First-principles data

optB88-vdW//rev-vdW-DF2 predicts that the elementary step CH$_{3}$OH* → CH$_{3}$O* + H* on the Ru/Si-terminated (110) surface of RuSi in the CsCl structure type (remark: not checked against measurements) has a reaction energy (each species adsorbed separately) of -0.33 eV.
DFT-r2SCAN predicts that polar orthorhombic (Pca21) ZrO2 with N on 3.12% of the anion sites and compensating vacancies on 1.56% of the O sites ((111) film at +2% biaxial strain, Zr32O61N2 cell) (remark: not checked against measurements) has a lattice constant a of 5.328 Å, a lattice constant b of 5.121 Å and a lattice constant c of 5.139 Å.
r2SCAN-D4//ωB97X-D3(BJ) predicts that the gas-phase dissociation CuCl(SMe2) → Cu(SMe2) + Cl (remark: not checked against measurements) has a bond dissociation energy at 0 K of 5.03 eV.
DD-PBE0 on HSE06 geometries gives a substitutional C impurity at the O site in alpha-Al$_{2}$O$_{3}$ in R$\bar{3}$c, No. 167 (charge 0, spin 1, about C2 symmetry, nucleus: O with 4 Al at 1.86 to 1.98 Å, 2.74 Å from the atom with the most spin, mean of 2 alike) an isotropic ¹⁷O hyperfine coupling a of -12.3 MHz, an axial ¹⁷O hyperfine coupling b (A∥ = a + 2b) of -3.11 MHz, a quadrupole coupling eQVzz/h of ¹⁷O of 2.26 MHz and a net spin on the atom (in its Voronoi cell) of 0.038 electrons.
r2SCAN+rVV10 predicts that one Cl2 molecule in non-crystalline silicon oxycarbide containing 9 atom % C but no H (simulation cell Si$_{42}$C$_{10}$O$_{64}$) (at one cell's bottleneck, in a ring of 10 Si, 1 C and 9 O atoms, centred 2.39 Å from the nearest atom of the undisturbed glass, closest contact Cl to O 2.62 Å) (remark: the glass is a bond-switching model; for the intact gas, which may also react with the glass) has a length of the hop over the barrier of 3.9 Å, a largest net move of an atom of the glass in the hop over the barrier of 0.3 Å, a barrier of that single hop from its shallower side (at coarser settings) of 0.32 eV and a barrier of that single hop from its deeper side (at coarser settings) of 1.61 eV.
HSE06 on r2SCAN geometries predicts that an O atom (neighbours Zn at 1.91 Å (which has 4 O), In at 2.07 Å (5 O), In at 2.07 Å (6 O); 2.41 Å from the defect) at interstitial H (charge 0; as H on metal; nearest metals Zn at 1.7 Å, Zn at 1.7 Å, Ga at 2.8 Å, In at 3.1 Å and In at 3.2 Å) in amorphous InGaZnO$_{4}$ quenched at 3 K/ps (remark: a learned potential made the glass; the structure isn't a minimum in HSE06; this form is never the stable one in HSE06) has a net s spin on the atom (in its PAW sphere) of 0.005 electrons and a net p spin on the atom (in its PAW sphere) of 0.152 electrons.
transition-state theory on ωB97M-V//PBE0-D3(BJ) predicts that the gas-phase reaction BMe2(nBu) → BHMe2 + C4H8 (C4H8: 1-butene) (remark: not checked against measurements) has a log10 of the high-pressure rate constant in s⁻¹ (200 °C) of -2.8, a log10 of the high-pressure rate constant in s⁻¹ (300 °C) of -0.1 and a log10 of the high-pressure rate constant in s⁻¹ (400 °C) of 1.8.
ωB97M-V//ωB97X-D3(BJ) predicts that gaseous MoSCl (name: chlorosulfidomolybdenum) (remark: not checked against measurements) has a vertical ionization energy of 8.57 eV, an adiabatic ionization energy of 8.26 eV, a vertical electron affinity of 1.79 eV, an adiabatic electron affinity of 2.04 eV and an anion vertical detachment energy of 2.22 eV.
r2SCAN+rVV10 gives the reaction SiMe(NMe2)3 → C7H20N3Si* + H* (by C-H scission, on the surface's metal atoms; SiMe(NMe2)3 = tris(dimethylamino)(methyl)silane) on clean TiN(100) (1.16 nm² cell) a C-H distance at the transition state (a bond that the reaction breaks) of 1.69 Å and a lower bound on the transition state's imaginary frequency of 982 cm-1.
HSE06 + Boltzmann transport with a constant mean free path gives alpha-Zr in P6$_{3}$/mmc, No. 194 (r2SCAN structure) (remark: the same calculation in r2SCAN missed its lab check) an ordinary weak-field Hall coefficient at 295 K (negative if electron-like) (field along a) of -2.55 ×10⁻¹⁰ m³/C, an ordinary weak-field Hall coefficient at 295 K (negative if electron-like) (field along c) of 0.505 ×10⁻¹⁰ m³/C and an ordinary weak-field Hall coefficient at 295 K (negative if electron-like) (averaged over directions) of -1.53 ×10⁻¹⁰ m³/C.
CCSD(T)//ωB97X-D3(BJ) gives the electron-attachment-induced cleavage of vapor-phase SnClI into neutral SnCl and the atomic iodine anion (remark: not checked against measurements) a thermochemical threshold energy at 0 K of -0.29 eV.
DFT-PBEsol predicts that LuRu in Pm-3m (remark: not checked against measurements) has a Fermi surface area summed over both spins of 46.7 Å⁻², a mean Fermi velocity of 7.02 ×10⁵ m/s and a density of states at the Fermi level of 1.05 states/(eV atom).
r2SCAN+rVV10//rev-vdW-DF2 predicts that the reaction Ru(EtCp)(dmpd)* + O* → Ru(cyclo[C(CH2CH2)CHCHCHCH])(dmpd)* + OH* on Ru(10-11) (dmpd: 2,4-dimethylpentadienyl) (remark: this method puts whole depositions too far uphill) has a reaction energy (each species adsorbed separately) of -3.24 eV.
transition-state theory on optB88-vdW//r2SCAN+rVV10 predicts that the reaction [C5H7O2]* + Hf(NMe2)4 → NMe2* + [C5H7O2]Hf(NMe2)3* (Hf(NMe2)4 = tetrakis(dimethylamido)hafnium) at a full inhibitor layer of acetylacetone (enol) (bound by Hacac → C5H7O2* + ½ H2; 2.7 per nm²), less one molecule per cell, on bare Co(0001) (1.47 nm² cell, gas at 10 Pa) (remark: not checked against measurements; from a constrained structure, not a true saddle; the product can fall back, so it assumes a further step that takes 1 s; with estimated vibrations) has a log10 of the net rate per site in s⁻¹, ignoring competing reactions (150 °C) of -7.3, a log10 of the net rate per site in s⁻¹, ignoring competing reactions (250 °C) of -9.5 and a log10 of the net rate per site in s⁻¹, ignoring competing reactions (350 °C) of -10.9.
optB88-vdW//rev-vdW-DF2 gives the reaction TiBr4* + SiH3* → TiBr3* + SiH3Br* on Si-terminated C49-TiSi2(021) (axes a < c < b) (remark: this method puts whole depositions too far uphill; the surface itself rearranges) a reaction energy (each species adsorbed separately) of 0.01 eV.
transition-state theory on r2SCAN+rVV10 predicts that the reaction Ru(tmm)(CO)3 → Ru(tmm)(CO)2* + CO (Ru(tmm)(CO)3 = tricarbonyl(trimethylenemethane)ruthenium) at a full inhibitor layer of aniline (bound by aniline + OH* → C6H6N* + H2O; 2.7 per nm²), less one molecule per cell, on amorphous TiO$_{2}$ surface bearing 4.1 OH groups per nm² (1.46 nm² cell, gas at 10 Pa) (remark: not checked against measurements; an unconfirmed saddle; one patch of a glass that a learned potential made; with estimated vibrations) has a log10 of the net rate per site in s⁻¹, ignoring competing reactions (150 °C) of -11.8, a log10 of the net rate per site in s⁻¹, ignoring competing reactions (250 °C) of -9.8 and a log10 of the net rate per site in s⁻¹, ignoring competing reactions (350 °C) of -8.3.
CCSD(T)//ωB97X-D3(BJ) gives gaseous ZrHF2 (name: difluorohydridozirconium) (remark: not checked against measurements) a vertical ionization energy of 8.08 eV, an adiabatic ionization energy of 7.72 eV, a vertical electron affinity of 0.89 eV, an adiabatic electron affinity of 0.93 eV and an anion vertical detachment energy of 0.98 eV.
HSE06-D3(BJ)//r2SCAN+rVV10 predicts that bis(ethylcyclopentadienyl)ruthenium adsorbed on a full inhibitor layer of acetic acid (bound by AcOH + OH* → C2H3O2* + H2O; 4.5 per nm²) on hydroxylated ZrO$_{2}$($\bar{1}$11) in the monoclinic phase, with 4.5 bridging OH/nm² (1.33 nm² cell) (remark: not checked against measurements) has a molecular adsorption energy (negative if bound) of -1.03 eV.
transition-state theory on rev-vdW-DF2//r2SCAN+rVV10 gives the reaction O-H* + Ir(acac)3 → O-Ir(acac)2* + Hacac (Ir(acac)3 = tris(acetylacetonato)iridium) at a full inhibitor layer of (dimethylamino)trimethylsilane (bound by SiMe3(NMe2) + H* → SiC3H9* + C2H7N; 0.7 per nm²) on methylated amorphous SiO$_{2}$ with 2.8 Si-CH$_{3}$/nm² and 1.4 OH/nm² (model of SiOCH) (1.45 nm² cell, gas at 10 Pa) (remark: not checked against measurements; crowded by its periodic images; one patch of a glass that a learned potential made; the slab may have a lower form; with estimated vibrations) a Arrhenius activation energy of the reaction from the adsorbed state (250 °C) of 2.51 eV, a log10 of the rate constant of the reaction from the adsorbed state in s⁻¹ (250 °C) of -13.7 and a log10 of the forward rate per site in s⁻¹, ignoring the reverse reaction (250 °C) of -21.1.
B3LYP-D4/C-PCM gives the transition state in the aqueous cleavage of the Sn-O bond of Sn(OH)3-OSn(OH)3 (a cluster model of SnO2) by acid hydrolysis with H3O⁺ (1 further explicit water, etchant at 1 mol/L, hydrolysis; at this point: Sn-O breaks) a Sn-O distance (bond to the leaving group) of 3.219 Å and a magnitude of the imaginary frequency of 61 cm-1.
r2SCAN on HSE06 geometries gives B on a lattice site complexed with a C interstitial defect in c-Si (charge 0, spin 1/2, about C2v symmetry, nucleus: Si with 4 Si at 2.34 to 2.36 Å, 6.57 Å from the atom with the most spin, mean of 4 alike) a net spin on the atom (in its Voronoi cell) of 0.005 electrons.
HSE06+D3(BJ)//r2SCAN+rVV10 gives a cluster of 2 Sb atoms on a WS$_{2}$ monolayer (unreacted with the surface) (remark: the same calculation in r2SCAN+rVV10 missed its lab check) an energy of the heaped or upright form less the flat-lying form of 0.18 eV.
LAK on r2SCAN geometries gives InAs (F-43m) with S on 1.56% of the As sites (2.8×10²⁰ cm⁻³) (periodic array of neutral dopants, at the undoped r2SCAN+rVV10 lattice, no spin-orbit coupling) (remark: the same calculation in HSE06 missed its lab check; the sampled k-points may miss some valleys) a rise of the absorption edge (undoped host with as many electrons in jellium) of 1.149 eV, an optical effective mass (undoped host with as many electrons in jellium) of 0.242 m_e and a unscreened plasma energy (undoped host with as many electrons in jellium) of 1.26 eV.
ωB97M-V//ωB97X-D3(BJ) gives vapor-phase Mo(OH) splitting into one molybdenum atom and OH (remark: not checked against measurements) a bond dissociation energy at 0 K of 3.62 eV.
r2SCAN-D4//ωB97X-D3(BJ) predicts that the gas-phase ion-pair formation e⁻ + InMe(NiPr2) → InMe⁻ + NiPr2⁺ (rearranged) + e⁻ (remark: not checked against measurements) has a thermochemical threshold energy at 0 K of 5.99 eV.
ωB97M-V//ωB97X-D3(BJ) gives bond cleavage in isolated YCl$_{3}$(CO)⁻ giving YCl$_{3}$⁻ + CO (remark: not checked against measurements) a dissociation energy at 0 K of 0.94 eV.
DFT-r2SCAN predicts that near-interfacial H_i defect in an a-HfO$_{2}$/a-In$_{3}$GaZn$_{2}$O$_{8}$ stack (1.7 Å into the amorphous HfO2 from interface 1, bonded to 1 O at charge +1, bonded to 1 In + 1 Zn at charge -1) (remark: one site in one model; shallow levels aren't counted) has a stable charge across the gap of amorphous In3GaZn2O8 of 1 e.
PBEsol on r2SCAN geometries gives Rh-site Re at the energy barrier top for 1/6[11$\bar{2}$] shear on (111) in cubic Rh in Fm$\bar{3}$m, No. 225 (remark: not checked against measurements) a segregation energy (on the site nearest the fault plane, negative if bound) of 0.100 eV and a segregation energy (on the lowest site near the fault, negative if bound) of -0.106 eV.
HSE06 on r2SCAN geometries gives a Ga atom (bonded to 4 O; 3.19 Å from the defect) at an O vacancy holding one H (charge -1; as H on metal; the missing O was bonded to 1 In, 2 Ga and 1 Zn; nearest metals Ga at 1.7 Å, Ga at 1.7 Å, Zn at 1.9 Å, In at 2.6 Å and Ga at 3.2 Å) in amorphous In-Ga-Zn oxide (In:Ga:Zn = 1:3:6) (remark: such values missed their lab check; a learned potential made the glass; metals trap two of the electrons, and in HSE06 such forms are almost never as stable as charge +1) a quadrupole coupling C_Q of ⁷¹Ga of 10.0 MHz.
DFT-r2SCAN gives an O atom (bonded to 1 In and 2 Zn; 2.82 Å from the defect) at an O vacancy holding two H (charge 0; as two H on metals; the missing O was bonded to 2 In and 1 Zn; nearest metals Zn at 1.9 Å, In at 2.0 Å, In at 2.1 Å, In at 3.1 Å and In at 3.4 Å) in amorphous In-Zn-O with In:Zn = 1:1 (remark: such values missed their lab check; a learned potential made the glass; includes a lasting rearrangement of the glass) a quadrupole coupling C_Q of ¹⁷O of 3.85 MHz and a field-gradient asymmetry η of 0.06.
r2SCAN+rVV10 + harmonic transition-state theory on rescaled rev-vdW-DF2 geometries and vibrations gives penetration of atomic nitrogen into the silicon-terminated (011) surface of IrSi (axes b < a < c, 1.3 N atoms/nm², from its most stable site up to 2.15 Å deep to that 2.15 to 4.3 Å deep) (remark: not checked against measurements; a whole plane shifted sideways, so it may depend on the slab's size) a log10 of the rate constant in s⁻¹ (200 °C) of -0.3, a log10 of the rate constant in s⁻¹ (300 °C) of 2.1 and a log10 of the rate constant in s⁻¹ (400 °C) of 3.7.
scalar-relativistic MP2 gives the calcium–tellurium neutral-atom pair in isolation (lowest electronic state found, classical scattering by the repulsive part of the potential, by centre-of-mass energy) (remark: not checked against measurements) a momentum-transfer cross section (at 100 eV) of 4.95 Å², a momentum-transfer cross section (at 300 eV) of 2.92 Å², a momentum-transfer cross section (at 1000 eV) of 1.46 Å² and a momentum-transfer cross section (at 3000 eV) of 0.723 Å².